Q: What does r2SCAN meta-GGA give for Zn on Ge's site in zinc-blende GeSi [F-43m] (ordered model, charge -2)?
A: The Zn displacement from the ideal lattice site is 0.00 Å.

Task: estimate the r2SCAN meta-GGA result for a Zn-on-Si substitution (ZnSi) in 4H-silicon carbide (4H, Si(h) site, neutral charge state, 2 unpaired electrons) (remark: rough, as its electronic state depends on the k-points).
Answer: Zn displacement from the ideal lattice site 0.07 Å